Calculated properties

Task: estimate the rev-vdW-DF2//r2SCAN+rVV10 result for the reaction La* + 3 Cl* + 2 Htfac(g) → La vacancy + LaCl(tfac)2(g) + 2 HCl(g) (tfac = trifluoroacetylacetonate) at a top La atom (originally bonded to 8 Cl) on (10-10) facet of LaCl3 (simulation cell with a 1.96 nm² cross-section parallel to the surface) (remark: r2SCAN+rVV10 missed its lab check on which materials etch).
Answer: energy change of the overall reaction per etched atom 3.66 eV

Task: estimate the rev-vdW-DF2//r2SCAN+rVV10 result for the etch reaction MgF2(s) + THF(g) → MgF2(THF)(g) of solid MgF2 (space group P42/mnm) (remark: only r2SCAN+rVV10 has a lab check's verdict).
Answer: energy change of the overall reaction per etched atom 2.62 eV

Task: estimate the RPBE//r2SCAN+rVV10 result for the etch reaction MnCl2(s) + CH3COOH(g) → MnCl(CH3COO)(g) + HCl(g) of solid MnCl2 (space group R-3m) (remark: only r2SCAN+rVV10 has a lab check's verdict).
Answer: energy change of the overall reaction per etched atom 1.16 eV

Q: What does r2SCAN+rVV10 give for the reaction Ba* + 2 F* + PMe3(g) → Ba vacancy + BaF2(PMe3)(g) at a top Ba atom (originally bonded to 7 F) on (111) facet of BaF2 (simulation cell with a 1.48 nm² cross-section parallel to the surface) (remark: not checked against measurements)?
A: The energy change of the overall reaction per etched atom is 5.34 eV.